InP/GaAs0.4375Sb0.5625 on InP(110) was studied in HSE06 + SOC, where its conduction-band edge of GaAs0.4375Sb0.5625 above that of InP equals 0.201 eV, its valence-band edge of InP above that of GaAs0.4375Sb0.5625 equals -0.890 eV, its calculated bandgap of InP equals 1.384 eV and its calculated bandgap of GaAs0.4375Sb0.5625 equals 0.695 eV.
an InAlSb (In content 56.25%)/InAlSb (In content 75%) heterostructure, pseudomorphic on InSb(110) was studied in HSE06 + SOC, where its conduction-band edge of In0.75Al0.25Sb above that of In0.5625Al0.4375Sb equals -0.110 eV, its valence-band edge of In0.5625Al0.4375Sb above that of In0.75Al0.25Sb equals -0.040 eV, its calculated bandgap of In0.5625Al0.4375Sb equals 0.476 eV and its calculated bandgap of In0.75Al0.25Sb equals 0.326 eV.
Si0.71875Ge0.28125/Ge on Si0.1875Ge0.8125(001) was studied in HSE06 + SOC, where its conduction-band edge of Ge above that of Si0.71875Ge0.28125 equals 0.517 eV, its valence-band edge of Si0.71875Ge0.28125 above that of Ge equals -0.487 eV, its calculated bandgap of Si0.71875Ge0.28125 equals 0.680 eV and its calculated bandgap of Ge equals 0.710 eV.
Within HSE06 + SOC, a germanium/Zn0.0625Mg0.9375S0.8125Se0.1875 heterostructure, pseudomorphic on GaAs(110) (remark: this method failed a lab check: barrier for electrons) is found to have a conduction-band edge of Zn0.0625Mg0.9375S0.8125Se0.1875 above that of Ge of 0.417 eV.
Within HSE06 + SOC, Al0.6875Ga0.3125As0.5625Sb0.4375/In0.1875Al0.8125As on InP(001) is found to have a conduction-band edge of In0.1875Al0.8125As above that of Al0.6875Ga0.3125As0.5625Sb0.4375 of -0.210 eV, a valence-band edge of Al0.6875Ga0.3125As0.5625Sb0.4375 above that of In0.1875Al0.8125As of 0.437 eV, a calculated bandgap of Al0.6875Ga0.3125As0.5625Sb0.4375 of 1.526 eV and a calculated bandgap of In0.1875Al0.8125As of 1.753 eV.
a Ba0.5Sr0.5ZrO3/BiLuO3 heterostructure, pseudomorphic on Ba0.5Sr0.5ZrO3(001) was studied in a dielectric-dependent hybrid + SOC (remark: this method failed a lab check: barrier for electrons), where its conduction-band edge of BiLuO3 above that of Ba0.5Sr0.5ZrO3 equals -0.819 eV.
Within HSE06 + SOC, In0.4375Ga0.5625P/AlAs0.8125Sb0.1875 on GaAs(001) is found to have a conduction-band edge of AlAs0.8125Sb0.1875 above that of In0.4375Ga0.5625P of -0.113 eV, a valence-band edge of In0.4375Ga0.5625P above that of AlAs0.8125Sb0.1875 of -0.307 eV, a calculated bandgap of In0.4375Ga0.5625P of 1.955 eV and a calculated bandgap of AlAs0.8125Sb0.1875 of 1.535 eV.
Within HSE06 + SOC, AlAs0.625P0.1875Sb0.1875/Ge on Ge(110) (remark: this method failed a lab check: barrier for electrons) is found to have a conduction-band edge of Ge above that of AlAs0.625P0.1875Sb0.1875 of 0.116 eV.
Within HSE06 + SOC, Zn0.5625Cd0.4375Se/MgSe0.9375Te0.0625 on InP(110) is found to have a conduction-band edge of MgSe0.9375Te0.0625 above that of Zn0.5625Cd0.4375Se of 0.926 eV, a valence-band edge of Zn0.5625Cd0.4375Se above that of MgSe0.9375Te0.0625 of 0.512 eV, a calculated bandgap of Zn0.5625Cd0.4375Se of 1.759 eV and a calculated bandgap of MgSe0.9375Te0.0625 of 3.198 eV.
a HgMgTe (Hg content 18.75%)/ZnMgTe (Zn content 25%) heterostructure, pseudomorphic on Zn0.25Mg0.75Te(001) was studied in HSE06 + SOC, where its conduction-band edge of Zn0.25Mg0.75Te above that of Hg0.1875Mg0.8125Te equals 0.452 eV, its valence-band edge of Hg0.1875Mg0.8125Te above that of Zn0.25Mg0.75Te equals 0.110 eV, its calculated bandgap of Hg0.1875Mg0.8125Te equals 2.057 eV and its calculated bandgap of Zn0.25Mg0.75Te equals 2.619 eV.
a gallium antimonide/In0.1875Al0.5Ga0.3125As0.625Sb0.375 heterostructure, pseudomorphic on GaSb(001) was studied in HSE06 + SOC, where its conduction-band edge of In0.1875Al0.5Ga0.3125As0.625Sb0.375 above that of GaSb equals -0.105 eV, its valence-band edge of GaSb above that of In0.1875Al0.5Ga0.3125As0.625Sb0.375 equals 0.406 eV, its calculated bandgap of GaSb equals 0.589 eV and its calculated bandgap of In0.1875Al0.5Ga0.3125As0.625Sb0.375 equals 0.891 eV.
Within HSE06 + SOC, Si0.5Ge0.5/Si0.78125Ge0.21875 on Si0.5Ge0.5(001) is found to have a conduction-band edge of Si0.78125Ge0.21875 above that of Si0.5Ge0.5 of -0.259 eV, a valence-band edge of Si0.5Ge0.5 above that of Si0.78125Ge0.21875 of 0.162 eV, a calculated bandgap of Si0.5Ge0.5 of 0.968 eV and a calculated bandgap of Si0.78125Ge0.21875 of 0.870 eV.
an aluminum arsenide/In0.1875Al0.8125As0.625P0.375 heterostructure, pseudomorphic on AlAs(110) was studied in HSE06 + SOC, where its conduction-band edge of In0.1875Al0.8125As0.625P0.375 above that of AlAs equals 0.008 eV, its valence-band edge of AlAs above that of In0.1875Al0.8125As0.625P0.375 equals 0.021 eV, its calculated bandgap of AlAs equals 1.992 eV and its calculated bandgap of In0.1875Al0.8125As0.625P0.375 equals 2.021 eV.
Within HSE06 + SOC, an AlAsSb (Sb content 87.5%)/In0.0625Al0.875Ga0.0625Sb heterostructure, pseudomorphic on Al0.75Ga0.25Sb(001) is found to have a conduction-band edge of In0.0625Al0.875Ga0.0625Sb above that of AlAs0.125Sb0.875 of 0.101 eV, a valence-band edge of AlAs0.125Sb0.875 above that of In0.0625Al0.875Ga0.0625Sb of -0.107 eV, a calculated bandgap of AlAs0.125Sb0.875 of 1.443 eV and a calculated bandgap of In0.0625Al0.875Ga0.0625Sb of 1.437 eV.
Within HSE06 + SOC, In0.125Al0.875As0.125Sb0.875/GaSb on GaSb(001) is found to have a conduction-band edge of GaSb above that of In0.125Al0.875As0.125Sb0.875 of -0.437 eV, a valence-band edge of In0.125Al0.875As0.125Sb0.875 above that of GaSb of -0.421 eV, a calculated bandgap of In0.125Al0.875As0.125Sb0.875 of 1.447 eV and a calculated bandgap of GaSb of 0.589 eV.
Within HSE06 + SOC, a SiGe (Ge content 96.875%)/SiGe (Ge content 50%) heterostructure, pseudomorphic on Si0.5Ge0.5(001) is found to have a conduction-band edge of Si0.5Ge0.5 above that of Si0.03125Ge0.96875 of -0.243 eV, a valence-band edge of Si0.03125Ge0.96875 above that of Si0.5Ge0.5 of 0.493 eV, a calculated bandgap of Si0.03125Ge0.96875 of 0.719 eV and a calculated bandgap of Si0.5Ge0.5 of 0.968 eV.
an InGaAs (In content 43.75%)/InGaAs (In content 56.25%) heterostructure, pseudomorphic on InP(001) was studied in HSE06 + SOC, where its conduction-band edge of In0.5625Ga0.4375As above that of In0.4375Ga0.5625As equals -0.035 eV, its valence-band edge of In0.4375Ga0.5625As above that of In0.5625Ga0.4375As equals 0.008 eV, its calculated bandgap of In0.4375Ga0.5625As equals 0.627 eV and its calculated bandgap of In0.5625Ga0.4375As equals 0.601 eV.
Within a dielectric-dependent hybrid + SOC, a lead hafnate/barium stannate heterostructure, pseudomorphic on PbHfO3(001) (remark: this method failed a lab check: barrier for electrons) is found to have a conduction-band edge of BaSnO3 above that of PbHfO3 of -1.518 eV.
Al0.75Ga0.25P/In0.3125Ga0.6875As0.0625P0.9375 on Al0.75Ga0.25P(110) was studied in HSE06 + SOC, where its conduction-band edge of In0.3125Ga0.6875As0.0625P0.9375 above that of Al0.75Ga0.25P equals 0.130 eV, its valence-band edge of Al0.75Ga0.25P above that of In0.3125Ga0.6875As0.0625P0.9375 equals -0.698 eV, its calculated bandgap of Al0.75Ga0.25P equals 2.240 eV and its calculated bandgap of In0.3125Ga0.6875As0.0625P0.9375 equals 1.672 eV.
a Ba0.5Pb0.5TiO3/KNb0.75Sb0.25O3 heterostructure, pseudomorphic on PbSnO3(001) was studied in a dielectric-dependent hybrid + SOC (remark: this method failed a lab check: barrier for electrons), where its conduction-band edge of KNb0.75Sb0.25O3 above that of Ba0.5Pb0.5TiO3 equals -0.148 eV.
ZnO/Cd0.125Zn0.875O on Cd0.125Zn0.875O(0001) was studied in HSE06 + SOC, where its conduction-band edge of Cd0.125Zn0.875O above that of ZnO equals -0.286 eV, its calculated bandgap of ZnO equals 2.479 eV and its calculated bandgap of Cd0.125Zn0.875O equals 2.140 eV.
Within a dielectric-dependent hybrid + SOC, a LaSc0.75Y0.25O3/lanthanum indate heterostructure, pseudomorphic on Ba0.5Pb0.5SnO3(001) (remark: this method failed a lab check: barrier for electrons) is found to have a conduction-band edge of LaInO3 above that of LaSc0.75Y0.25O3 of -1.263 eV.
Zn0.9375Mg0.0625S0.25Se0.625Te0.125/Hg0.25Zn0.75S on ZnSe(001) was studied in HSE06 + SOC, where its conduction-band edge of Hg0.25Zn0.75S above that of Zn0.9375Mg0.0625S0.25Se0.625Te0.125 equals -0.457 eV, its valence-band edge of Zn0.9375Mg0.0625S0.25Se0.625Te0.125 above that of Hg0.25Zn0.75S equals 0.403 eV, its calculated bandgap of Zn0.9375Mg0.0625S0.25Se0.625Te0.125 equals 2.206 eV and its calculated bandgap of Hg0.25Zn0.75S equals 2.152 eV.
Within HSE06 + SOC, an In0.25Ga0.75As0.5625Sb0.4375/GaAsSb (Sb content 75%) heterostructure, pseudomorphic on InAs0.5625P0.4375(001) is found to have a conduction-band edge of GaAs0.25Sb0.75 above that of In0.25Ga0.75As0.5625Sb0.4375 of 0.290 eV, a valence-band edge of In0.25Ga0.75As0.5625Sb0.4375 above that of GaAs0.25Sb0.75 of -0.120 eV, a calculated bandgap of In0.25Ga0.75As0.5625Sb0.4375 of 0.394 eV and a calculated bandgap of GaAs0.25Sb0.75 of 0.565 eV.
an InAlAs (In content 18.75%)/In0.3125Ga0.6875As0.5625P0.4375 heterostructure, pseudomorphic on GaAs(001) was studied in HSE06 + SOC, where its conduction-band edge of In0.3125Ga0.6875As0.5625P0.4375 above that of In0.1875Al0.8125As equals -0.186 eV, its valence-band edge of In0.1875Al0.8125As above that of In0.3125Ga0.6875As0.5625P0.4375 equals -0.277 eV, its calculated bandgap of In0.1875Al0.8125As equals 1.848 eV and its calculated bandgap of In0.3125Ga0.6875As0.5625P0.4375 equals 1.385 eV.
Within HSE06 + SOC, an indium arsenide/AlGaSb (Al content 25%) heterostructure, pseudomorphic on GaSb(001) is found to have a conduction-band edge of Al0.25Ga0.75Sb above that of InAs of 1.088 eV, a valence-band edge of InAs above that of Al0.25Ga0.75Sb of -0.471 eV, a calculated bandgap of InAs of 0.263 eV and a calculated bandgap of Al0.25Ga0.75Sb of 0.880 eV.
a ZnSTe (Te content 50%)/HgZnS (Hg content 56.25%) heterostructure, pseudomorphic on ZnSe(001) was studied in HSE06 + SOC, where its conduction-band edge of Hg0.5625Zn0.4375S above that of ZnS0.5Te0.5 equals -1.496 eV, its valence-band edge of ZnS0.5Te0.5 above that of Hg0.5625Zn0.4375S equals 0.747 eV, its calculated bandgap of ZnS0.5Te0.5 equals 2.149 eV and its calculated bandgap of Hg0.5625Zn0.4375S equals 1.400 eV.
a SiGe (Ge content 46.875%)/SiGe (Ge content 81.25%) heterostructure, pseudomorphic on Si0.5Ge0.5(001) was studied in HSE06 + SOC, where its conduction-band edge of Si0.1875Ge0.8125 above that of Si0.53125Ge0.46875 equals 0.206 eV, its valence-band edge of Si0.53125Ge0.46875 above that of Si0.1875Ge0.8125 equals -0.349 eV, its calculated bandgap of Si0.53125Ge0.46875 equals 0.955 eV and its calculated bandgap of Si0.1875Ge0.8125 equals 0.812 eV.
Within HSE06 + SOC, Zn0.3125Cd0.5Mg0.1875S/Zn0.8125Cd0.1875Se on Zn0.8125Cd0.1875Se(001) is found to have a conduction-band edge of Zn0.8125Cd0.1875Se above that of Zn0.3125Cd0.5Mg0.1875S of 0.103 eV, a valence-band edge of Zn0.3125Cd0.5Mg0.1875S above that of Zn0.8125Cd0.1875Se of -0.749 eV, a calculated bandgap of Zn0.3125Cd0.5Mg0.1875S of 2.716 eV and a calculated bandgap of Zn0.8125Cd0.1875Se of 2.071 eV.
Within HSE06 + SOC, an aluminum nitride/AlGaN (Al content 37.5%) heterostructure, pseudomorphic on GaN(0001) is found to have a conduction-band edge of Al0.375Ga0.625N above that of AlN of -0.944 eV, a calculated bandgap of AlN of 5.080 eV and a calculated bandgap of Al0.375Ga0.625N of 3.881 eV.
Within HSE06 + SOC, AlAs/In0.3125Ga0.6875As on GaAs(001) is found to have a conduction-band edge of In0.3125Ga0.6875As above that of AlAs of -0.401 eV, a valence-band edge of AlAs above that of In0.3125Ga0.6875As of -0.692 eV, a calculated bandgap of AlAs of 1.971 eV and a calculated bandgap of In0.3125Ga0.6875As of 0.878 eV.
Within HSE06 + SOC, Hg0.6875Cd0.3125Te/Hg0.375Cd0.625Te on CdTe(001) is found to have a conduction-band edge of Hg0.375Cd0.625Te above that of Hg0.6875Cd0.3125Te of 0.355 eV, a valence-band edge of Hg0.6875Cd0.3125Te above that of Hg0.375Cd0.625Te of 0.143 eV, a calculated bandgap of Hg0.6875Cd0.3125Te of 0.105 eV and a calculated bandgap of Hg0.375Cd0.625Te of 0.603 eV.